## 2H-aluminium nitride, gold in an interstitial position (Au_i), q = +1
r2SCAN + T-matrix results
remark: not checked against measurements; the defect's scattering is probably a little low; a charged defect's resonance can depend on the cell's size; rough, as an atom is too loosely held to be harmonic
lowest resonance frequency of phonon scattering from scattering phase shifts, sharp and broad resonances alike: 0.81 THz

## dimerized Si(100) (2×1) fully covered by NH2/H pairs, one per dimer, with the NH2 groups in line along one side of the row, F atom (bonded to Si; 1.6 Å above the adsorbate-free surface's top heavy atom) of intact adsorbed SiF4, at a coverage of 0.85/nm²
r2SCAN ΔSCF on r2SCAN+rVV10 geometries results
remark: its lab check passed, but had no case like this
F 1s binding energy (referenced to the vacuum level of the adsorbate-free surface, calibrated to one measured line): 690.12 eV

## clean α-Al2O3(1-102), surface Al atom (bonded to 5 O, and to Cl of the adsorbate; 0.2 Å below the adsorbate-free surface's top heavy atom; one of 2 alike) beside intact adsorbed HfCl4, at a coverage of 0.82/nm²
PBEsol ΔSCF on r2SCAN+rVV10 geometries results
remark: its lab check passed, but had no case like this; its calibration, in a metal, may not carry over
Al 2p3/2 binding energy (referenced to the vacuum level of the adsorbate-free surface, calibrated to one measured line): 78.99 eV

## reaction AlH3(N(CH3)3)* → AlH2(N(CH3)3)* + H* on Al-terminated Al3Ti(110) precovered with 6.4 I per nm², simulation cell of 1.4 nm² in the surface plane
optB88-vdW//rev-vdW-DF2 results
remark: the same calculation in rev-vdW-DF2 missed its lab check on clean surfaces' barriers; an adsorbed state may be short-lived; the layer has a lower arrangement that the search missed
activation energy (Ea) relative to the adsorbed reactant state: 0.16 eV